{"formula": "adsorbate-free Cu(100)", "case": "one impact of a neutral 25 eV Ar atom, incident along the normal, aimed at a point 0.1 Å from the highest Cu atom, on a line that passes 0.10 Å from Cu at the top and 1.69 Å from Cu 1.8 Å below the top, slab at 0 K, at the moment of the greatest force on the projectile", "xc": "r2SCAN", "remark": "not checked against measurements; one trajectory, not a mean", "potential energy U, with U = 0 for the slab at rest and the projectile infinitely far away [eV]": 16.02}
{"formula": "INT3 of Si-O bond hydrolysis in the Si(OH)3-OSi(OSiH3)3 cluster model of SiO2 in water", "case": "3 further explicit waters, in pure water, associative path; at this point: adduct", "xc": "ωB97M-V/SMD//B3LYP-D4", "Wiberg bond index of the Si–O bond to the leaving group": 0.33, "intrinsic atomic orbital (IAO) charge on the Si center [e]": 1.88, "partial charge on the leaving oxygen from intrinsic atomic orbital analysis [e]": -0.85}
{"formula": "alpha-Al2O3", "case": "Zr–Ca defect pair (ZrAl–CaAl), charge -1, spin 1/2, about C3 symmetry, nucleus: O with 4 Al at 1.86 to 1.98 Å, 3.42 Å from the atom with the most spin, mean of 3 alike", "xc": "r2SCAN on HSE06 geometries", "¹⁷O quadrupolar coupling constant CQ [MHz]": 2.15, "integrated spin magnetization in the atom's Voronoi volume [electrons]": 0.012}
{"formula": "the reaction CCCH(O)O* → HCOO* + C2* on Ir(100)", "xc": "optB88-vdW//rev-vdW-DF2", "remark": "the same calculation in rev-vdW-DF2 missed its lab check", "activation barrier relative to the adsorbed reactant [eV]": 0.32}
{"formula": "clean Si(001)-2×1", "case": "reaction GeH3C4H9(g) → GeH2C4H9* + H* (dissociative adsorption) at neighbouring atoms of two dimers in one row (bare Si and bare Si), 2.36 nm² cell", "xc": "HSE06-D3(BJ)//r2SCAN+rVV10", "remark": "its k-points omit Γ, so the gap may be too wide", "calculated thin-slab band gap with surface states for the starting surface [eV]": 0.94, "E_HOMO − E_vac of the slab before the reaction step [eV]": -5.50, "energy of the slab's lowest unoccupied state relative to the vacuum level before reaction [eV]": -4.56, "calculated E_LUMO − E_HOMO of the thin slab in the TS configuration (surface states counted) [eV]": 0.93}
{"formula": "rhenium-doped 2H-MoS2 (P63/mmc) at a doping level of 3.7×10²⁰ atoms/cm³ (2% Mo-site substitution)", "case": "bulk layered crystal, periodic array of neutral dopants, at the undoped r2SCAN+rVV10 lattice", "xc": "r2SCAN on r2SCAN+rVV10 geometries", "remark": "not checked against measurements", "spin–orbit coupling (SOC) contribution to the Fermi level position above the conduction band bottom for rigid-band filling of the pure host to the same electron density [eV]": 0.000}
{"formula": "the gas-phase protolysis Ni(CH2CHCH2)Cp + CH3CH2OH → Ni(CH2CHCH2)(CH3CH2O) + CpH", "xc": "r2SCAN-D4//ωB97X-D3(BJ)", "remark": "the same calculation in ωB97M-V missed its lab check on transition metals' reaction enthalpies", "enthalpy change from reactants to products at 298 K [kJ/mol]": 127.5}
{"formula": "amorphous SiO2 with 4.1 OH/nm²", "case": "band of the antisymmetric Si-O stretch of O bonded to two Si (mixed with the O-C stretch of CH3 bonded to O; one mode per cell) at the reacting site after the step O-H* + SiPh(OMe)3 → O-SiPh(OMe)2* + MeOH, 1.5 nm² cell", "xc": "PBEsol", "remark": "one small patch, and a learned potential made the glass; the product may have lower forms", "bond length averaged over the stretching bonds [angstrom]": 1.652}